Calculated properties

Calculations on gallium at the Σ11 (332)[11̄0] symmetric tilt boundary of body-centered cubic Mo (one solute atom per 0.93 nm²) with RPBE (remark: only its sign in r2SCAN was checked against measurements) yield a Rice-Wang change in the work of separation per solute atom (negative if embrittling) (solute at its most stable site on either fracture surface) of -1.00 eV.